Calculated properties

## zinc-blende GeSi (space group F-43m, no. 216), calcium substituting for germanium (CaGe), ordered model, charge -2, Ca relaxed off the site
r2SCAN results
remark: rough, as an atom is too loosely held to be harmonic
stretching force constant between Ca and Si (the 3 nearest Si among the neighbors of Ca and of its starting site): 4.6 eV/Å²
stretching force constant between Ca and Si (the 4th nearest Si among the neighbors of Ca and of its starting site): 3.7 eV/Å²